Calculated properties

| crystal | space group | system | method | result |
|---|---|---|---|---|
| gamma-Ti3O5 | - | - | r2SCAN+rVV10 | electronic density of states near the Fermi level (within about 0.4 eV) 0.671 states/eV per atom |
| CdAg5Al10 | Cm | far pair | r2SCAN | electronic density of states near the Fermi level (within about 0.4 eV) 0.321 states/eV per atom |
| Cu2Sn | P4/nmm | Cd substituting for Sn, 1 in 8 | PBEsol | electronic density of states near the Fermi level (within about 0.4 eV) 0.322 states/eV per atom |
| HfZrIr4 | F-43m | - | r2SCAN | electronic density of states near the Fermi level (within about 0.4 eV) 0.910 states/eV per atom; shear modulus (VRH average) 135.6 GPa; Hill Young's modulus E_H 348.5 GPa; elastic modulus C11 414.7 GPa; elastic modulus C12 198.4 GPa; elastic modulus C44 157.7 GPa |